Computed values

r²SCAN+rVV10 predicts that the (10-17) surface of In3Se2 [R-3m] (remark: perhaps lowered by a distortion) has a surface formation energy of 0.21 J m⁻².

r2SCAN predicts that Ba2ThO4(111) [Pbam, no. 55] has a surface formation energy of 0.76 J m⁻².

r2SCAN gives the (110) surface of LaN2 [C2/c] a surface formation energy of 0.97 J m⁻².

r2SCAN predicts that Fe2Co3Al(0001) [P-3m1, no. 164] has a surface formation energy of 2.85 J m⁻².

r2SCAN gives BaNbS3(211) [Pm-3m, no. 221] a surface formation energy of 0.52 J m⁻².

r2SCAN gives tetragonal lanthanum oxide fluoride(101) a surface formation energy of 0.66 J m⁻².

r2SCAN predicts that Zr2CN(10-14) [R-3m, no. 166] has a surface formation energy of 1.60 J m⁻².

r2SCAN predicts that Mg2BN2Br(110) [C2/c, no. 15] has a surface formation energy of 0.67 J m⁻².